formula, space group, case, functional, remark, ΔEf [eV]
Ga4AlAs5, I-4m2, "neutral Ga-on-Al antisite, 50-atom cell, from the pure elements", SG4, doubtful: it includes the strain energy of another functional's geometry, 0.2
SrPtAl6, P4/mmm, "neutral Pt-on-Al antisite (5-fold site), 32-atom cell, from the pure elements", r2SCAN, doubtful, -2.4
trigonal Sr9In3O2, "P-3m1, #164", "point defect V(In)^{×} (site 1 of 2), 28-atom cell, μi = μi(pure element)", PBEsol, -, 1.9
monoclinic GeSi5C5Sn, "P2, #3", "point defect V(C)^{×} (site 2 of 3), 24-atom cell, μi = μi(pure element)", SCAN, doubtful: it includes the strain energy of another functional's geometry, 1.4
trigonal Pt2Al3, "P-3m1, #164", "point defect V(Pt)^{×}, platinum-rich, 45 atoms/cell", vdW-DF2, -, 2.8
monoclinic Ta2W3S5Se5, "Cm, #8", "point defect V(S)^{×} (site 2 of 5), 30-atom cell, μi = μi(pure element)", r2SCAN+D3(BJ), -, 3.6
tetragonal AgSn2GeAs4, "I-42m, #121", "point defect Ge(Sn)^{×}, 32-atom cell, μi = μi(pure element)", r2SCAN+rVV10, doubtful: it includes the strain energy of another functional's geometry, 0.3
tetragonal Cs2PtHgBr6, "I4/mmm, #139", "point defect V(Br)^{×} (next to 1 Hg), 30-atom cell, μi = μi(pure element)", PBEsol, -, 1.6
hexagonal Ti4C2PSe, "P-6m2, #187", "point defect V(C)^{×}, 32-atom cell, μi = μi(pure element)", PET-MAD-S 1.6 (machine-learned potential), -, 2.8
cubic V15Pt, "Pm-3m, #221", "point defect Vac(V)^{×} (site 1 of 4), vanadium-rich, 32 atoms/cell", PET-OMat-S (machine-learned potential), -, 2.8
triclinic RbMnI3, "P-1, #2", "point defect V(I)^{×} (2-fold site), 30-atom cell, μi = μi(pure element)", r2SCAN, doubtful: it includes the strain energy of another functional's geometry, 3.0
tetragonal Ti5AuIn4, "P4/mmm, #123", "point defect H(i)^{×}, 40-atom cell, μi = μi(pure element)", PBEsol, -, -0.1
rhombohedral HfGe4SiN8, "R3m, #160", "point defect V(N)^{×} (next to 4 Ge), 28-atom cell, μi = μi(pure element)", optB88-vdW, doubtful: it includes the strain energy of another functional's geometry, 2.6
monoclinic Hf3Rh2NiInAl2, "Cm, #8", "point defect Hf(Al)^{×}, 27-atom cell, μi = μi(pure element)", PBEsol, -, 1.2
TiMo, Pmmn, "neutral Mo vacancy (8-fold site), 32-atom cell, Ti-rich", r2SCAN, -, 2.5
Hf9In2Al, P4/mmm, "neutral Al-on-In antisite, 24-atom cell, from the pure elements", r2SCAN+SOC, doubtful: it includes the strain energy of another functional's geometry, -0.2